First-principles data

We ran r²SCAN+rVV10 with HSE06 band edges on 1L SnSe supported on Td-WTe2 (remark: this method failed a lab check: a barrier's change between two contacts, against spectra) and found that its n-type SBH is 1.358 eV and its p-type SBH is 0.187 eV.
When orthorhombic Ir2Si(010)/tetragonal CdZnTe2(100) [zincblende (110)] is calculated with r²SCAN+rVV10, the shortest interatomic distance across the interface is 2.49 Å and the interface dipole potential step ΔV is 0.99 eV.
When I4/mmm NbGa3(001) on Cmc21 Sr2Nb2O7(010) is calculated with r²SCAN+rVV10, the shortest interatomic distance across the interface is 2.13 Å and the interface dipole potential step ΔV is 0.71 eV.
We ran r²SCAN+rVV10 on Pm-3m TiIr3(110) on Imma MgB7(001) and found that its shortest interatomic distance across the interface is 2.01 Å and its interface dipole potential step ΔV is 0.48 eV.
When a β-BaCu4S3(010)/cubic Si(111) heterostructure is calculated with r²SCAN+rVV10 with HSE06 band edges, the band offset VBM(BaCu4S3) − VBM(Si) is 0.10 eV and the band offset CBM(BaCu4S3) − CBM(Si) is -0.15 eV.
We ran r²SCAN+rVV10 with HSE06 band edges on P63/mcm Zr5Al3C(10-10) on Ia-3 Sc2O3(110) (remark: this method failed a lab check: a barrier's change between two metals on one substrate) and found that its n-type SBH is 1.34 eV and its p-type SBH is 4.35 eV.
We ran r²SCAN+rVV10 with HSE06 band edges on Ibam Ba2ZnAs2(010) on I41/amd YVO4(100) and found that its band offset VBM(Ba2ZnAs2) − VBM(YVO4) is 3.93 eV and its band offset CBM(Ba2ZnAs2) − CBM(YVO4) is 0.59 eV.
When MoNi3/6H-SiC(0001) is calculated with r2SCAN, the interface energy per unit area is 1.55 J/m2.
We ran r²SCAN+rVV10 on Mo(110) on a corundum-type Al2O3(0001) substrate and found that its interfacial separation is 2.21 Å.
When body-centered cubic Mo(111)/rhombohedral SrUO4(01-12) is calculated with r²SCAN+rVV10 (remark: this method failed a lab check: work of separation), the work of separation W_sep is 1.92 J/m2.
When 1L phosphorene supported on W(111) is calculated with r²SCAN+rVV10 (remark: the sheet didn't stay whole), the Wad (unrelaxed) is 5.916 J/m2, the interfacial spacing is 1.458 Å, the contact work function is 4.223 eV and the vacuum-level shift ΔE_vac upon sheet adsorption is 0.599 eV.
When Al0.4375Ga0.5625N/In0.1875Al0.375Ga0.4375N on GaN(0001) is calculated with HSE06 + spin-orbit coupling (remark: this method failed a lab check: barrier for holes), the band offset VBM(Al0.4375Ga0.5625N) − VBM(In0.1875Al0.375Ga0.4375N) is -0.218 eV.
When a tetragonal Rb2HgO2(001)/cubic MgSe2(100) heterostructure is calculated with r²SCAN+rVV10 with HSE06 band edges, the band offset VBM(Rb2HgO2) − VBM(MgSe2) is 1.55 eV and the band offset CBM(Rb2HgO2) − CBM(MgSe2) is 2.27 eV.
When Pt3Sn(111) on a BaO-terminated BaTiO3(001) substrate is calculated with r²SCAN+rVV10 (remark: the interface didn't stay intact; this method failed a lab check: a work of adhesion's change between two substrates), the work of separation W_sep is 0.91 J/m2, the work of adhesion (limited to the metal's work of cohesion) is 0.91 J/m2 and the Young's contact angle is 118 °.
We ran r²SCAN+rVV10 on cubic BAs(110)/ε-GaSe(0001) and found that its work of separation W_sep is 0.26 J/m2, its shortest interatomic distance across the interface is 3.66 Å and its interface dipole potential step ΔV is 0.04 eV.
We ran r2SCAN on amorphous Al2O3 with a crystalline IrTc overlayer (remark: a learned potential made the glass) and found that its work function of the separated electrode is 5.133 eV and its W_sep (unrelaxed) is 1.542 J/m2.
When Ni(111) on BaSO4(001) (baryte structure) is calculated with r²SCAN+rVV10, the interfacial separation is 2.15 Å.
We ran r²SCAN+rVV10 on Pm-3n Mo3Ge(100) on I4/m Ta4N5(001) and found that its work of separation W_sep is 3.33 J/m2, its shortest interatomic distance across the interface is 2.09 Å and its contact potential difference is 1.24 eV.
When orthorhombic CaZrO3(100)/rutile-type IrO2(100) is calculated with r²SCAN+rVV10 (remark: an idealized interface; this method failed its lab check), the frozen-ion inverse interfacial capacitance is 0.9 m²/F and the excess equivalent oxide thickness Δteq at fixed ionic positions is 0.3 Å.
We ran r²SCAN+rVV10 on t-HfO2(100)/rhombohedral MnTiO3(01-12) and found that its work of separation W_sep is 2.15 J/m2, its shortest interatomic distance across the interface is 1.80 Å and its interface dipole potential step ΔV is -0.79 eV.
When Nb3Ga on β-Ga2O3(001) is calculated with r²SCAN with HSE06 band edges (remark: this method failed its lab check), the n-type SBH is 0.26 eV and the p-type SBH is 3.92 eV.
We ran r²SCAN+rVV10 on I-42d AgGaSe2(110) on I-42d MgGeAs2(110) (remark: not checked against measurements) and found that its band offset VBM(AgGaSe2) − VBM(MgGeAs2) is -0.22 eV and its band offset CBM(AgGaSe2) − CBM(MgGeAs2) is -0.62 eV.
When cubic C(111)/trigonal ZrSe2(0001) is calculated with r²SCAN+rVV10, the shortest interatomic distance across the interface is 1.99 Å.
When PdGa5/Ge(001) is calculated with r2SCAN, the interface energy per unit area is 0.62 J/m2.